Calculated properties

We ran rMS-RPBEl on the Sc-Rh-In compound Sc3Rh2In3 (P-62m, no. 189) and found that its DOS within ~0.2 eV of EF is 0.648 states/eV per atom.
We ran LDA on the (110) surface of Ta-Mo-Fe compound Ta2MoFe (Fm-3m, no. 225) (8.8 Å film) and found that its DOS within ~0.2 eV of EF is 0.895 states/eV per atom.
We ran WC on the (110) surface of Au-Ag compound Au4Ag5 (I4/mmm, no. 139) (18.3 Å film) and found that its DOS within ~0.2 eV of EF is 0.256 states/eV per atom.
When the (101) surface of MgZr5Zn4 (P4/mmm) (13.0 Å film) is calculated with GGA-PBEsol, the DOS within ~0.2 eV of EF is 0.846 states/eV per atom.
We ran r2SCAN+D3(BJ) on HfZrTaSe6 (R3) and found that its DOS within ~0.2 eV of EF is 0.404 states/eV per atom.
We ran v2-sregTM on a (010) thin film of CaAgGe2 (calcium silver germanide) (about 8 Å thick (on the ordered crystal's own axes), with Au for the outermost Ag) and found that its DOS within ~0.2 eV of EF is 0.458 states/eV per atom.
When the (001) surface of Ti-Nb-Co compound Ti2NbCo3 (Imma, no. 74) (17.6 Å film) is calculated with MS-PBEl, the DOS within ~0.2 eV of EF is 0.760 states/eV per atom.
When a (110) thin film of Pd-Au compound PdAu8 (about 12 Å thick ({100} on the underlying cubic axes)) is calculated with GGA-PBEsol (remark: doubtful), the DOS within ~0.2 eV of EF is 0.264 states/eV per atom.
We ran GGA-PBEsol on the (101) surface of La3Ta2N6 (lanthanum tantalum nitride) (I4/mmm, no. 139) (4.0 Å film) and found that its DOS within ~0.2 eV of EF is 0.417 states/eV per atom.
We ran r²SCAN on the (001) surface of YZr4N4 (yttrium zirconium nitride) (I4/m, no. 87) (4.5 Å film) and found that its DOS within ~0.2 eV of EF is 0.405 states/eV per atom.
We ran HISS+SOC on the (110) surface of Nb-Rh compound Nb3Rh (Fm-3m, no. 225) (4.5 Å film) and found that its DOS within ~0.2 eV of EF is 0.580 states/eV per atom.
We ran HISS on the (100) surface of Ni3GeSe4 (I-42m) (13.4 Å film) and found that its DOS within ~0.2 eV of EF is 0.442 states/eV per atom.
When Sn2Ge3C (Imm2, no. 44) is calculated with HISS, the DOS within ~0.2 eV of EF is 0.080 states/eV per atom.
When the (100) surface of Sr2CoWO6 (I4/m) (11.0 Å film) is calculated with GGA-PBEsol (remark: not the ground state), the DOS within ~0.2 eV of EF is 0.338 states/eV per atom, the spin polarization P close to the Fermi level is -99.77 % and the maximum atom-resolved spin moment is 2.405 μ_B.
We ran LDA on the (110) surface of Heusler TiCo2Sn (4.2 Å film) and found that its DOS within ~0.2 eV of EF is 1.003 states/eV per atom and its maximum atom-resolved spin moment is 0.001 μ_B.
We ran BLYP on the (11-20) surface of W-Ru-Ir-Cu compound W2RuIr4Cu (P3m1, no. 156) (4.1 Å film) and found that its DOS within ~0.2 eV of EF is 1.381 states/eV per atom.